DFT results

At the PBEsol, harmonic level, cubic ThRb2Br6 (No. 225) shows a minimum PBEsol ω_opt at Γ (< 0 if imaginary) of -28 cm-1, a highest Γ-point phonon frequency without LO-TO splitting (PBEsol) of 192 cm-1, a PBEsol frequency of the softest cell-doubling mode (negative values denote imaginary modes) of -28 cm-1, a PBEsol frequency of the most unstable phonon mode (negative, or 0 if no mode is unstable) of -28 cm-1 and a PBEsol highest phonon frequency ω_max of 213 cm-1.

At the PBEsol, harmonic level, K2HgSnTe4 (I-42m) shows a minimum PBEsol ω_opt at Γ (< 0 if imaginary) of 27 cm-1, a highest Γ-point phonon frequency without LO-TO splitting (PBEsol) of 183 cm-1, a PBEsol frequency of the softest cell-doubling mode (negative values denote imaginary modes) of 20 cm-1, a PBEsol frequency of the most unstable phonon mode (negative, or 0 if no mode is unstable) of 0 cm-1, a PBEsol highest phonon frequency ω_max of 188 cm-1 and a ⟨ω_ph⟩ from PBEsol of 90 cm-1.

According to PBEsol, harmonic, monoclinic Mo2WRbS3 (No. 6) has a minimum PBEsol ω_opt at Γ (< 0 if imaginary) of 41 cm-1, a highest Γ-point phonon frequency without LO-TO splitting (PBEsol) of 362 cm-1, a PBEsol frequency of the softest cell-doubling mode (negative values denote imaginary modes) of 19 cm-1, a PBEsol frequency of the most unstable phonon mode (negative, or 0 if no mode is unstable) of 0 cm-1, a PBEsol highest phonon frequency ω_max of 369 cm-1 and a ⟨ω_ph⟩ from PBEsol of 206 cm-1.

At the PBEsol, harmonic level, double perovskite Ba2NiMoO6 (Fm-3m) (element: Ni) shows a minimum PBEsol ω_opt at Γ (< 0 if imaginary) of 122 cm-1, a highest Γ-point phonon frequency without LO-TO splitting (PBEsol) of 741 cm-1, a PBEsol frequency of the softest cell-doubling mode (negative values denote imaginary modes) of 80 cm-1, a PBEsol frequency of the most unstable phonon mode (negative, or 0 if no mode is unstable) of 0 cm-1, a PBEsol highest phonon frequency ω_max of 741 cm-1 and a ⟨ω_ph⟩ from PBEsol of 307 cm-1.

According to PBEsol, harmonic, cubic ordered BaZr0.5Ti0.5O3 (No. 225) (element: Ti) has a minimum PBEsol ω_opt at Γ (< 0 if imaginary) of 110 cm-1, a highest Γ-point phonon frequency without LO-TO splitting (PBEsol) of 778 cm-1, a PBEsol frequency of the softest cell-doubling mode (negative values denote imaginary modes) of 89 cm-1, a PBEsol frequency of the most unstable phonon mode (negative, or 0 if no mode is unstable) of 0 cm-1, a PBEsol highest phonon frequency ω_max of 778 cm-1 and a ⟨ω_ph⟩ from PBEsol of 290 cm-1.

At the PBEsol, harmonic level, trigonal SnLi2Se3 (No. 162) shows a minimum PBEsol ω_opt at Γ (< 0 if imaginary) of 64 cm-1, a highest Γ-point phonon frequency without LO-TO splitting (PBEsol) of 329 cm-1, a PBEsol frequency of the softest cell-doubling mode (negative values denote imaginary modes) of 32 cm-1, a PBEsol frequency of the most unstable phonon mode (negative, or 0 if no mode is unstable) of 0 cm-1, a PBEsol highest phonon frequency ω_max of 348 cm-1 and a ⟨ω_ph⟩ from PBEsol of 158 cm-1.

According to PBEsol, harmonic, hexagonal Pb2Pd3Ba (No. 191) has a minimum PBEsol ω_opt at Γ (< 0 if imaginary) of -40 cm-1, a highest Γ-point phonon frequency without LO-TO splitting (PBEsol) of 159 cm-1, a PBEsol frequency of the softest cell-doubling mode (negative values denote imaginary modes) of -34 cm-1, a PBEsol frequency of the most unstable phonon mode (negative, or 0 if no mode is unstable) of -40 cm-1 and a PBEsol highest phonon frequency ω_max of 178 cm-1.

According to PBEsol, harmonic, orthorhombic VMg2N3 (No. 36) has a minimum PBEsol ω_opt at Γ (< 0 if imaginary) of 197 cm-1, a highest Γ-point phonon frequency without LO-TO splitting (PBEsol) of 856 cm-1, a PBEsol frequency of the softest cell-doubling mode (negative values denote imaginary modes) of 96 cm-1, a PBEsol frequency of the most unstable phonon mode (negative, or 0 if no mode is unstable) of 0 cm-1, a PBEsol highest phonon frequency ω_max of 909 cm-1 and a ⟨ω_ph⟩ from PBEsol of 426 cm-1.

At the PBEsol, harmonic level, rhombohedral SrHfB2O6 (No. 148) (element: Sr) shows a minimum PBEsol ω_opt at Γ (< 0 if imaginary) of 108 cm-1, a highest Γ-point phonon frequency without LO-TO splitting (PBEsol) of 1238 cm-1, a PBEsol frequency of the softest cell-doubling mode (negative values denote imaginary modes) of 32 cm-1, a PBEsol frequency of the most unstable phonon mode (negative, or 0 if no mode is unstable) of 0 cm-1, a PBEsol highest phonon frequency ω_max of 1378 cm-1 and a ⟨ω_ph⟩ from PBEsol of 493 cm-1.

According to PBEsol, harmonic, orthorhombic CdB2O4 (No. 40) has a minimum PBEsol ω_opt at Γ (< 0 if imaginary) of 90 cm-1, a highest Γ-point phonon frequency without LO-TO splitting (PBEsol) of 1098 cm-1, a PBEsol frequency of the softest cell-doubling mode (negative values denote imaginary modes) of 76 cm-1, a PBEsol frequency of the most unstable phonon mode (negative, or 0 if no mode is unstable) of 0 cm-1, a PBEsol highest phonon frequency ω_max of 1194 cm-1 and a ⟨ω_ph⟩ from PBEsol of 566 cm-1.

At the PBEsol, harmonic level, monoclinic Ta2Ti2K4O11 (No. 8) (element: Ti) shows a minimum PBEsol ω_opt at Γ (< 0 if imaginary) of -10 cm-1, a highest Γ-point phonon frequency without LO-TO splitting (PBEsol) of 921 cm-1, a PBEsol frequency of the softest cell-doubling mode (negative values denote imaginary modes) of 24 cm-1 and a PBEsol highest phonon frequency ω_max of 966 cm-1.

According to PBEsol, harmonic, hexagonal Zn3Na2RbAs3 (No. 193) (element: Na) has a minimum PBEsol ω_opt at Γ (< 0 if imaginary) of 25 cm-1, a highest Γ-point phonon frequency without LO-TO splitting (PBEsol) of 269 cm-1, a PBEsol frequency of the softest cell-doubling mode (negative values denote imaginary modes) of 21 cm-1, a PBEsol frequency of the most unstable phonon mode (negative, or 0 if no mode is unstable) of 0 cm-1, a PBEsol highest phonon frequency ω_max of 269 cm-1 and a ⟨ω_ph⟩ from PBEsol of 128 cm-1.